DFT results

Formula  Space group  System  Functional  Result
Ta2Ga(321) slab  I4/mcm, tetragonal  -  r²SCAN  surface energy σ 2.77 J/m^2
tetragonal Nb5Ge3(102) slab  -  -  r²SCAN  surface energy σ 2.26 J/m^2
Fe2Ni  Cmcm  (001) surface  r²SCAN  surface energy σ 2.46 J/m^2
Zn3P2S8  P-4n2  -  an optimally tuned hybrid (PBE-based)  tuned fraction of short-range exact exchange 32.1 %; Wannier function spread (tuning orbital) 1.96 Å²